compound & case & functional & overall charge on the first reactant's atoms by Hirshfeld (stockholder) partitioning [e] & excess of spin-up over spin-down electrons on the first reactant's atoms \\
\hline
reactant complex of the gas-phase oxidative addition Rh(acac) + HBr → RhH(acac)Br & triplet; acac: acetylacetonate & ωB97X-D3(BJ) & -0.14 & 1.97 \\